Simulation summary

gaseous IrH(PF3) (name: hydrido(trifluorophosphine)iridium) was studied in binary-encounter-Bethe (BEB) theory on Hartree-Fock orbitals with an ωB97M-V threshold (remark: not checked against measurements; Hartree-Fock's electronic state may differ from DFT's), where its maximum total electron-impact ionization cross section equals 12.1 Å² and its position of the maximum in the electron ionisation cross-section equals 88 eV.

Within binary-encounter-Bethe (BEB) theory on Hartree-Fock orbitals with an ωB97M-V threshold, gaseous TiCl3(StBu) (name: (tert-butanethiolato)trichlorotitanium) (remark: not checked against measurements; Hartree-Fock's electronic state may differ from DFT's) is found to have a maximum total electron-impact ionization cross section of 25.1 Å² and a position of the maximum in the electron ionisation cross-section of 74 eV.

gaseous TaCl(OMe) (name: chloro(methoxo)tantalum) was studied in binary-encounter-Bethe (BEB) theory on Hartree-Fock orbitals with an ωB97M-V threshold (remark: not checked against measurements; Hartree-Fock's electronic state may differ from DFT's; a ground state's spin is unsure; spin-contaminated), where its maximum total electron-impact ionization cross section equals 12.4 Å² and its position of the maximum in the electron ionisation cross-section equals 72 eV.

Within binary-encounter-Bethe (BEB) theory on Hartree-Fock orbitals with an ωB97M-V threshold, gaseous HfF4(PMe3) (name: tetrafluoro(trimethylphosphine)hafnium) (remark: not checked against measurements; Hartree-Fock's electronic state may differ from DFT's) is found to have a maximum total electron-impact ionization cross section of 17.5 Å² and a position of the maximum in the electron ionisation cross-section of 93 eV.

Within binary-encounter-Bethe (BEB) theory on Hartree-Fock orbitals with an ωB97M-V threshold, gaseous CdH2 (name: cadmium dihydride) (remark: not checked against measurements) is found to have a maximum total electron-impact ionization cross section of 5.10 Å² and a position of the maximum in the electron ionisation cross-section of 73 eV.

Within binary-encounter-Bethe (BEB) theory on Hartree-Fock orbitals with an ωB97M-V threshold, gaseous GaCl2(NMe3) (name: dichloro(trimethylamine)gallium) (remark: not checked against measurements) is found to have a maximum total electron-impact ionization cross section of 19.0 Å² and a position of the maximum in the electron ionisation cross-section of 74 eV.

Within binary-encounter-Bethe (BEB) theory on Hartree-Fock orbitals with an ωB97M-V threshold, gaseous Pd(allyl)F (name: (allyl)fluoropalladium) (remark: not checked against measurements; Hartree-Fock's electronic state may differ from DFT's) is found to have a maximum total electron-impact ionization cross section of 12.7 Å² and a position of the maximum in the electron ionisation cross-section of 89 eV.

gaseous GeMe(vinyl) (name: methyl(vinyl)germanium) was studied in binary-encounter-Bethe (BEB) theory on Hartree-Fock orbitals with an ωB97M-V threshold (remark: not checked against measurements), where its maximum total electron-impact ionization cross section equals 11.8 Å² and its position of the maximum in the electron ionisation cross-section equals 64 eV.

gaseous Hf(CH2SiMe3)Cl3 (name: trichloro(trimethylsilylmethyl)hafnium) was studied in binary-encounter-Bethe (BEB) theory on Hartree-Fock orbitals with an ωB97M-V threshold (remark: not checked against measurements; Hartree-Fock's electronic state may differ from DFT's), where its maximum total electron-impact ionization cross section equals 26.6 Å² and its position of the maximum in the electron ionisation cross-section equals 72 eV.

Within binary-encounter-Bethe (BEB) theory on Hartree-Fock orbitals with an ωB97M-V threshold, gaseous BH2(NHMe) (name: (methylamino)borane) (remark: not checked against measurements) is found to have a maximum total electron-impact ionization cross section of 7.56 Å² and a position of the maximum in the electron ionisation cross-section of 76 eV.

gaseous SnHI (name: hydridoiodotin) was studied in binary-encounter-Bethe (BEB) theory on Hartree-Fock orbitals with an ωB97M-V threshold (remark: not checked against measurements), where its maximum total electron-impact ionization cross section equals 10.6 Å² and its position of the maximum in the electron ionisation cross-section equals 50 eV.

gaseous SnH(OMe) (name: hydrido(methoxo)tin) was studied in binary-encounter-Bethe (BEB) theory on Hartree-Fock orbitals with an ωB97M-V threshold (remark: not checked against measurements), where its maximum total electron-impact ionization cross section equals 8.86 Å² and its position of the maximum in the electron ionisation cross-section equals 68 eV.

gaseous PH2 (name: phosphorus dihydride) was studied in binary-encounter-Bethe (BEB) theory on Hartree-Fock orbitals with an ωB97M-V threshold (remark: not checked against measurements), where its maximum total electron-impact ionization cross section equals 4.66 Å² and its position of the maximum in the electron ionisation cross-section equals 58 eV.

gaseous WClBr2 (name: dibromochlorotungsten) was studied in binary-encounter-Bethe (BEB) theory on Hartree-Fock orbitals with an ωB97M-V threshold (remark: not checked against measurements; Hartree-Fock's electronic state may differ from DFT's), where its maximum total electron-impact ionization cross section equals 15.0 Å² and its position of the maximum in the electron ionisation cross-section equals 66 eV.

gaseous TiOCl2 (name: dichlorooxotitanium) was studied in binary-encounter-Bethe (BEB) theory on Hartree-Fock orbitals with an ωB97M-V threshold (remark: not checked against measurements; Hartree-Fock's electronic state may differ from DFT's), where its maximum total electron-impact ionization cross section equals 10.1 Å² and its position of the maximum in the electron ionisation cross-section equals 78 eV.

gaseous Si(OMe)3(OiPr) (name: isopropoxytrimethoxysilane) was studied in binary-encounter-Bethe (BEB) theory on Hartree-Fock orbitals with an ωB97M-V threshold (remark: not checked against measurements), where its maximum total electron-impact ionization cross section equals 23.8 Å² and its position of the maximum in the electron ionisation cross-section equals 85 eV.